Relaxed structures from a DFT study of these cases, among others:
- the reaction Ni* + F* + CH3OH(g) → Ni(OCH3)* + HF(g) at a top Ni atom (originally bonded to 5 F) on NiF2(110)
- the reaction Ni(OCH3)* + F* → Ni vacancy + NiF(OCH3)(g) at a top Ni atom (originally bonded to 5 F) on NiF2(110)
- the reaction Ni* + 2 F* → Ni vacancy + NiF2(g) at a top Ni atom (originally bonded to 5 F) on NiF2(110)
- the reaction Ni* + 2 F* + CH3OH(g) → Ni vacancy + NiF(OCH3)(g) + HF(g) at a top Ni atom (originally bonded to 5 F) on NiF2(110)
- the vacancy left by removing a top Ni atom (originally bonded to 5 F) and 2 F on NiF2(110)
- the etch reaction NiF2(s) + CH3OH(g) → NiF(OCH3)(g) + HF(g) of bulk NiF2 (P42/mnm)
- the reaction Ni* + F* + Si(CH3)3(OCH3)(g) → Ni(OCH3)* + SiF(CH3)3(g) at a top Ni atom (originally bonded to 5 F) on NiF2(110)
- the reaction Ni* + 2 F* + Si(CH3)3(OCH3)(g) → Ni vacancy + NiF(OCH3)(g) + SiF(CH3)3(g) at a top Ni atom (originally bonded to 5 F) on NiF2(110)

They can include metastable forms and reference structures, such as a clean host or a free molecule. Learned potentials proposed many of the starting structures, and made any amorphous part.

A slab (1 C, 71 F, 3 H, 36 Ni and 1 O atoms), relaxed in r2SCAN+rVV10 with the first 30 atoms held:
112
Lattice="11.2599 0 0 -3.6543 10.6504 0 0 0 30" pbc="T T F"
F 0.008 0.012 6.001
F 8.783 1.787 6
F 6.296 3.562 6.001
F 3.811 5.337 6.001
F 1.325 7.111 6
F -1.161 8.887 6.001
F 2.423 0.765 7.205
Ni 10.013 0.883 7.187
F 6.344 1 7.158
F -0.063 2.54 7.206
Ni 7.528 2.658 7.186
F 3.859 2.776 7.16
F 8.711 4.315 7.204
Ni 5.042 4.434 7.188
F 1.372 4.551 7.16
F 6.225 6.09 7.204
Ni 2.556 6.208 7.188
F -1.113 6.326 7.159
F 3.739 7.865 7.205
Ni 0.071 7.983 7.187
F 7.661 8.101 7.16
F 1.253 9.64 7.204
Ni -2.415 9.759 7.188
F 5.175 9.876 7.16
Ni 4.384 0.884 7.308
Ni 1.899 2.659 7.31
Ni -0.588 4.435 7.309
Ni 8.187 6.209 7.308
Ni 5.702 7.985 7.309
Ni 3.214 9.76 7.309
F 8.747 1.74 8.557
F 6.262 3.514 8.554
F 3.777 5.29 8.554
F 1.292 7.065 8.553
F -1.194 8.839 8.554
F 7.58 10.614 8.558
F 4.429 0.956 9.247
F 1.946 2.726 9.248
F -0.54 4.501 9.248
F 8.239 6.274 9.248
F 5.751 8.052 9.247
F 3.264 9.828 9.246
F 2.022 0.202 10.447
F -0.465 1.977 10.446
F 8.308 3.754 10.447
F 5.825 5.529 10.446
F 3.341 7.307 10.446
F 0.853 9.08 10.445
Ni 0.025 0.035 10.536
Ni 5.648 0.03 10.531
Ni 3.158 1.804 10.538
Ni 8.799 1.81 10.536
Ni 0.677 3.576 10.535
Ni 6.31 3.583 10.529
Ni -1.805 5.347 10.539
Ni 3.826 5.361 10.528
Ni 1.341 7.135 10.528
Ni 6.969 7.127 10.531
Ni -1.145 8.906 10.529
Ni 4.483 8.906 10.532
F 6.795 1.632 10.616
F 4.304 3.407 10.614
F 1.823 5.181 10.611
F -0.662 6.951 10.614
F 8.11 8.732 10.617
F 5.628 10.509 10.616
F 4.361 0.856 11.816
F 1.856 2.614 11.824
F -0.618 4.377 11.826
F 8.167 6.178 11.817
F 5.687 7.96 11.814
F 3.198 9.737 11.815
F 0.118 0.169 12.515
F 8.896 1.942 12.515
F 6.395 3.7 12.503
F 3.918 5.482 12.499
F 1.428 7.262 12.5
F -1.062 9.025 12.503
F 6.397 1.094 13.744
F 3.917 2.861 13.733
F 1.456 4.669 13.688
F -1.051 6.407 13.734
Ni 5.767 8.078 13.748
F 7.732 8.181 13.746
Ni 3.282 9.852 13.747
F 5.249 9.978 13.726
Ni 4.432 0.963 13.751
Ni 1.933 2.747 13.765
Ni -0.516 4.494 13.768
Ni 8.246 6.28 13.752
Ni 10.102 1.005 13.888
Ni 7.581 2.743 13.865
Ni 5.098 4.518 13.863
Ni 2.624 6.304 13.854
Ni 0.132 8.063 13.863
Ni -2.352 9.836 13.866
F 2.484 0.85 14.024
F 8.769 4.4 14.025
F 6.287 6.185 13.994
F 3.813 7.968 13.999
F 1.324 9.729 13.994
O 0.021 2.655 14.291
F 3.794 5.323 15.048
F 1.318 7.092 15.048
F 8.721 1.73 15.065
F 6.282 3.551 15.052
F -1.165 8.869 15.055
F 7.579 10.589 15.067
C 0.12 2.775 15.744
H 0.674 3.689 16
H 0.635 1.899 16.141
H -0.884 2.809 16.168

A slab (1 C, 71 F, 3 H, 36 Ni and 1 O atoms), relaxed in r2SCAN+rVV10 with the first 30 atoms held:
112
Lattice="11.2599 0 0 -3.6543 10.6504 0 0 0 30" pbc="T T F"
F 0.008 0.012 6.001
F 8.783 1.787 6
F 6.296 3.562 6.001
F 3.811 5.337 6.001
F 1.325 7.111 6
F -1.161 8.887 6.001
F 2.423 0.765 7.205
Ni 10.013 0.883 7.187
F 6.344 1 7.158
F -0.063 2.54 7.206
Ni 7.528 2.658 7.186
F 3.859 2.776 7.16
F 8.711 4.315 7.204
Ni 5.042 4.434 7.188
F 1.372 4.551 7.16
F 6.225 6.09 7.204
Ni 2.556 6.208 7.188
F -1.113 6.326 7.159
F 3.739 7.865 7.205
Ni 0.071 7.983 7.187
F 7.661 8.101 7.16
F 1.253 9.64 7.204
Ni -2.415 9.759 7.188
F 5.175 9.876 7.16
Ni 4.384 0.884 7.308
Ni 1.899 2.659 7.31
Ni -0.588 4.435 7.309
Ni 8.187 6.209 7.308
Ni 5.702 7.985 7.309
Ni 3.214 9.76 7.309
F 8.749 1.741 8.554
F 6.264 3.514 8.554
F 3.778 5.291 8.556
F 1.293 7.066 8.556
F -1.194 8.841 8.556
F 7.579 10.616 8.555
F 4.438 0.954 9.246
F 1.947 2.734 9.246
F -0.535 4.506 9.247
F 8.242 6.28 9.245
F 5.75 8.059 9.247
F 3.266 9.831 9.248
F 2.023 0.21 10.441
F -0.459 1.986 10.445
F 8.316 3.761 10.445
F 5.829 5.532 10.441
F 3.342 7.306 10.447
F 0.855 9.081 10.447
Ni 0.026 0.039 10.531
Ni 5.653 0.029 10.539
Ni 3.164 1.809 10.527
Ni 8.802 1.815 10.528
Ni 0.681 3.585 10.534
Ni 6.317 3.588 10.53
Ni -1.802 5.359 10.534
Ni 3.831 5.363 10.532
Ni 1.344 7.138 10.534
Ni 6.972 7.13 10.527
Ni -1.142 8.914 10.532
Ni 4.48 8.907 10.539
F 6.799 1.634 10.617
F 4.312 3.41 10.616
F 1.827 5.186 10.615
F -0.659 6.961 10.615
F 8.114 8.736 10.616
F 5.627 10.511 10.617
F 4.35 0.854 11.809
F 1.884 2.643 11.82
F -0.597 4.421 11.824
F 8.176 6.191 11.82
F 5.684 7.942 11.809
F 3.183 9.714 11.826
F 0.127 0.165 12.505
F 8.9 1.951 12.498
F 6.402 3.724 12.505
F 3.911 5.48 12.51
F 1.424 7.248 12.512
F -1.058 9.029 12.51
F 6.386 1.124 13.644
F 5.279 9.956 13.645
Ni 4.433 0.969 13.739
Ni 5.766 8.058 13.738
Ni 1.952 2.748 13.755
F 3.916 2.871 13.757
Ni -0.522 4.526 13.759
F 1.442 4.649 13.772
Ni 8.253 6.289 13.754
F -1.042 6.425 13.773
F 7.732 8.187 13.756
Ni 3.304 9.883 13.777
Ni 10.07 0.966 13.863
Ni 7.587 2.739 13.862
Ni 5.105 4.52 13.871
Ni 2.629 6.312 13.875
Ni 0.145 8.086 13.876
Ni -2.353 9.847 13.87
F 2.479 0.863 14.006
F -0.001 2.64 14.012
F 8.785 4.406 14.011
F 6.299 6.176 14.006
F 3.819 7.977 14.015
F 1.335 9.752 14.016
O 8.736 1.722 15.078
F 6.278 3.528 15.061
F 3.816 5.342 15.06
F 1.332 7.119 15.062
F -1.159 8.895 15.059
F 7.589 10.633 15.06
H 7.543 0.051 15.581
C 8.151 0.902 16.027
H 8.906 0.411 16.648
H 7.442 1.457 16.65

A slab (1 C, 71 F, 3 H, 36 Ni and 1 O atoms), relaxed in r2SCAN+rVV10 with the first 30 atoms held:
112
Lattice="11.2599 0 0 -3.6543 10.6504 0 0 0 30" pbc="T T F"
F 0.008 0.012 6.001
F 8.783 1.787 6
F 6.296 3.562 6.001
F 3.811 5.337 6.001
F 1.325 7.111 6
F -1.161 8.887 6.001
F 2.423 0.765 7.205
Ni 10.013 0.883 7.187
F 6.344 1 7.158
F -0.063 2.54 7.206
Ni 7.528 2.658 7.186
F 3.859 2.776 7.16
F 8.711 4.315 7.204
Ni 5.042 4.434 7.188
F 1.372 4.551 7.16
F 6.225 6.09 7.204
Ni 2.556 6.208 7.188
F -1.113 6.326 7.159
F 3.739 7.865 7.205
Ni 0.071 7.983 7.187
F 7.661 8.101 7.16
F 1.253 9.64 7.204
Ni -2.415 9.759 7.188
F 5.175 9.876 7.16
Ni 4.384 0.884 7.308
Ni 1.899 2.659 7.31
Ni -0.588 4.435 7.309
Ni 8.187 6.209 7.308
Ni 5.702 7.985 7.309
Ni 3.214 9.76 7.309
F 8.749 1.74 8.553
F 6.264 3.514 8.554
F 3.778 5.291 8.555
F 1.293 7.066 8.556
F -1.194 8.841 8.556
F 7.579 10.616 8.555
F 4.439 0.955 9.245
F 1.949 2.736 9.246
F -0.535 4.508 9.247
F 8.243 6.282 9.245
F 5.751 8.061 9.247
F 3.269 9.832 9.248
F 2.024 0.21 10.44
F -0.458 1.987 10.443
F 8.316 3.763 10.443
F 5.83 5.534 10.439
F 3.343 7.307 10.446
F 0.856 9.082 10.445
Ni 0.027 0.04 10.531
Ni 5.655 0.03 10.539
Ni 3.165 1.81 10.527
Ni 8.803 1.816 10.528
Ni 0.682 3.587 10.534
Ni 6.317 3.589 10.53
Ni -1.801 5.36 10.534
Ni 3.832 5.364 10.532
Ni 1.345 7.14 10.533
Ni 6.973 7.132 10.527
Ni -1.141 8.915 10.531
Ni 4.481 8.908 10.54
F 6.799 1.636 10.618
F 4.313 3.411 10.616
F 1.828 5.189 10.617
F -0.659 6.962 10.616
F 8.114 8.737 10.617
F 5.628 10.511 10.618
F 4.35 0.854 11.809
F 1.884 2.644 11.819
F -0.596 4.421 11.824
F 8.176 6.191 11.82
F 5.684 7.942 11.809
F 3.184 9.714 11.827
F 0.13 0.168 12.505
F 8.902 1.953 12.498
F 6.404 3.728 12.505
F 3.915 5.483 12.509
F 1.425 7.253 12.512
F -1.055 9.032 12.509
F 6.388 1.126 13.642
F 5.28 9.958 13.643
Ni 4.435 0.971 13.738
Ni 5.767 8.061 13.739
Ni 1.954 2.75 13.754
F 3.918 2.872 13.754
Ni -0.52 4.528 13.759
F 1.445 4.652 13.77
Ni 8.255 6.291 13.754
F -1.041 6.426 13.768
F 7.734 8.188 13.754
Ni 3.306 9.885 13.779
Ni 10.071 0.968 13.862
Ni 7.588 2.741 13.862
Ni 5.107 4.523 13.869
Ni 2.63 6.314 13.876
Ni 0.147 8.088 13.874
Ni -2.351 9.848 13.87
F 2.481 0.865 14.008
F 0.001 2.642 14.013
F 8.787 4.408 14.014
F 6.301 6.179 14.008
F 3.82 7.979 14.019
F 1.336 9.754 14.017
O 8.738 1.724 15.077
F 6.276 3.531 15.06
F 3.819 5.342 15.058
F 1.33 7.121 15.061
F -1.157 8.894 15.058
F 7.589 10.634 15.059
H 7.542 0.054 15.579
C 8.153 0.901 16.026
H 8.909 0.407 16.644
H 7.447 1.456 16.651

A molecule (1 C, 1 F, 3 H, 1 Ni and 1 O atoms, net moment 2 μB), relaxed in r2SCAN+rVV10:
7
pbc="F F F"
Ni 0.775 1.356 -1.018
F 1.612 2.772 -1.472
O -0.027 -0.008 -0.462
C -0.493 -0.855 0.537
H -0.042 -1.845 0.426
H -1.58 -0.957 0.46
H -0.244 -0.463 1.528

A molecule (1 C, 1 F, 3 H, 1 Ni and 1 O atoms), relaxed in r2SCAN+rVV10:
7
pbc="F F F"
Ni -0.162 1.641 0.658
F -0.528 3.301 0.693
O 0.222 0.002 0.629
C 0.127 -1.016 -0.316
H -0.465 -1.837 0.105
H -0.326 -0.681 -1.253
H 1.131 -1.41 -0.515
